Simulation summary

dissociation of adsorbed (CH3)2NNH2 to adsorbed N(CH3)2 and NH2 on the Ru(0001) surface with CH2CHCHCH2 preadsorbed at a coverage of 2.0 nm⁻², supercell area of 1.02 nm² by harmonic transition-state theory on RPBE//rev-vdW-DF2 (remark: may be too fast, as any rise to the separated fragments isn't counted; the reactant is unbound in this method, so this means little) => decadic logarithm of the forward rate coefficient in s⁻¹ at 200 °C 10.6, decadic logarithm of the forward rate coefficient in s⁻¹ at 300 °C 11.1, decadic logarithm of the forward rate coefficient in s⁻¹ at 400 °C 11.4
reaction Rh(acac)(cod)* → Rh(acac)* + cod* on Rh(211) precovered with 7.9 NH per nm², 1.78 nm² cell, acac: acetylacetonate, cod: 1,5-cyclooctadiene by harmonic transition-state theory on RPBE//rev-vdW-DF2 (remark: the surface itself rearranges; the path may rise further; only an estimate, as no saddle converged; may be too fast, as any rise to the separated fragments isn't counted; the reactant is unbound in this method, so this means little) => decadic logarithm of the forward rate coefficient in s⁻¹ at 200 °C -9.5, decadic logarithm of the forward rate coefficient in s⁻¹ at 300 °C -5.7, decadic logarithm of the forward rate coefficient in s⁻¹ at 400 °C -3.0